DFT results

compound  symmetry  theory  shear modulus [GPa]  Young's modulus [GPa]
rhombohedral Mg$_{4}$Rh$_{3}$Ag  R$\bar{3}$m, no. 166  r2SCAN+rVV10  58  150
SrIn2Bi2  P63/mmc  r2SCAN+rVV10  20  51
V3Te2  I4/mmm  DFT-r2SCAN  22  56
NaBC  P63/mmc  DFT-r2SCAN  119  280
MgB7  Imma  DFT-r2SCAN  195  435
orthorhombic Cr$_{3}$Ir$_{7}$  Amm2, no. 38  DFT-r2SCAN  171  425
Fe₆HoGe₆  Cmcm, No. 63  DFT-r2SCAN  83  205
Ag2ZrTe3  C2/m  DFT-r2SCAN  17  44
rhombohedral CoSnF$_{6}$  R$\bar{3}$, no. 148  r2SCAN+U  26  59
CaFeO2  P-421m  DFT-r2SCAN  44  115
2H-silver gallium oxide  -  r2SCAN+U+rVV10  48  131
orthorhombic Ni$_{3}$GeS  Pmc2$_{1}$, no. 26  DFT-r2SCAN  42  113